reduced-density amorphous InGaZnO4 (ρ = 5.53 g cm⁻³), Zn atom (bonded to 3 O and 1 H; to 4 O without the defect; 1.78 Å from the defect) at an O vacancy holding one H (charge -1; as H on metal; the missing O was bonded to 2 In, 1 Ga and 1 Zn; nearest metals Zn at 1.9 Å, Ga at 2.0 Å, In at 2.6 Å, In at 2.8 Å and Ga at 3.2 Å); r2SCAN meta-GGA (remark: such values missed their lab check; a learned potential made the glass; metals trap two of the electrons, and in HSE06 such forms are almost never as stable as charge +1); ⁶⁷Zn quadrupole coupling C_Q (eQV_zz/h): -24.0 MHz; electric field gradient asymmetry parameter: 0.64